| formula | space group | theory | remark | formation energy referenced to the Im3̄m phases of PtCu₃Al₄ and PtCo₃Al₄ [meV/atom] |
|---|---|---|---|---|
| intermetallic PtCo₂CuAl₄ | #139 | HSE06 | doubtful: it includes the strain energy of another functional's geometry | -34.35 |